Calculated properties

Compound; Symmetry; Case; Functional; Remark; Result
LaIr5; P6/mmm; cell and coordinates from the r²SCAN meta-GGA; r2SCAN + spin-orbit coupling + Boltzmann transport with a constant mean free path; not checked against measurements; "three-axis-averaged transverse orbital Δρ/ρ(0) at Bℓ = 100 T nm (ℓ the mean free path) 2.1 %; three-axis-averaged transverse orbital Δρ/ρ(0) at Bℓ = 1000 T nm (ℓ the mean free path) 53 %; relative resistivity change from orbital motion in a longitudinal magnetic field, averaged over three axes at Bℓ = 100 T nm 0.99 %; relative resistivity change from orbital motion in a longitudinal magnetic field, averaged over three axes at Bℓ = 1000 T nm 21 %"
4H-SiC; P63mc; interstitial B, 4H polytype, charge +3, C3v symmetry; PBEsol at r2SCAN's lattice; -; mean B–C distance (defect B to 4 C neighbours) 1.743 Å
O vacancy near the interface of HfO2/SiO2 on Si(001); -; 0.1 Å into the amorphous SiO2 from interface 3, the second interface of SiO2 with HfO2, total charge +1, reaction: H in the O vacancy → the vacancy + H on a nearby anion; DFT (r2SCAN); "one path at one site in one model; only H's modes are counted; not checked against measurements"; "zero-point energy contribution to the forward reaction barrier for hydrogen (¹H) -0.067 eV; zero-point vibrational energy (ZPVE) correction to the forward barrier height, deuterium case -0.047 eV; ΔZPE of the reverse barrier with hydrogen -0.134 eV; zero-point energy correction to the reverse barrier for deuterium -0.095 eV; zero-point energy correction to the reaction energy, with hydrogen 0.067 eV; ΔE_ZPE (reaction, D) 0.048 eV"
interfacial N at coincident Mo(110)/TiN(001); -; most stable interstitial configuration, interfacial area of 0.84 nm² per solute, 12:10 surface-cell matching, rotated 26.2°, strains of -1.9% and -4.1% applied to TiN; DFT (r2SCAN); "not checked against measurements; an idealized interface, with no sites tried inside the TiN"; E_seg relative to an interstitial site in bulk Mo (negative if bound) -2.32 eV
amorphous InGaZnO4 generated with a cooling rate of 3 K/ps; -; "O atom (neighbours Zn at 1.95 Å (which has 4 O), Ga at 2.03 Å (5 O), In at 2.15 Å (3 O), In at 2.15 Å (6 O); 3.32 Å from the defect) at an O vacancy (charge +1; the missing O was bonded to 1 In, 1 Ga and 2 Zn; nearest metals In at 1.7 Å, Ga at 2.0 Å, Zn at 2.3 Å, Zn at 2.6 Å and Ga at 3.5 Å)"; LAK on r2SCAN geometries; "a learned potential made the glass; this form is never the stable one in HSE06"; "site-projected s spin magnetisation (PAW sphere) 0.002 electrons; p-projected spin density integrated over the atomic PAW sphere 0.044 electrons"
amorphous HfO2 with 6.7×10¹⁴ OH/cm²; -; "reaction [I]* + HfCl4 → Cl* + [I]HfCl3* at a full inhibitor layer of iodoethane (bound by EtI → C2H5* + I*; 1.7 per nm²), less one molecule per cell,, surface cell area 1.19 nm²"; ωB97M-V//r2SCAN+rVV10; "not checked against measurements; in the adsorbed product the ligand only bridges to the surface; one patch of a glass that a learned potential made"; reaction energy from the separated reactants to the adsorbed products -2.09 eV
clean Rh(111); -; "In atom (in C2H6In; bonded to 2 C, and to 3 Rh of the surface) of the adsorbed product of the step InMe3 → InMe2* + Me*, areal coverage of 1.01 per square nanometer"; r2SCAN ΔSCF on r2SCAN+rVV10 geometries; "its lab check passed, but had no case like this; its calibration, in a metal, may not carry over; the product may have lower forms"; In 3d5/2 binding energy (referenced to the Fermi level, calibrated to one measured line) 443.32 eV
NH3/H(1 ML, fcc)/Ru(0001); -; adsorbed as the whole molecule, 0.99 per square nanometre; RPBE; not checked against measurements; adsorption energy (negative if bound) -0.02 eV